Computed values

| Compound | Case | Functional | Closest Zr-Mo separation at the solute atom [Å] | Atoms-in-molecules (AIM) charge of the Zr solute atom [e] | Voronoi volume of the Zr solute [Å3] |
|---|---|---|---|---|---|
| Zr at the bcc-Mo Σ17 (530)[001] symmetric tilt grain boundary | most stable solute configuration, Γ = 1/0.87 atoms/nm² | r²SCAN | 2.75 | 1.28 | 18.8 |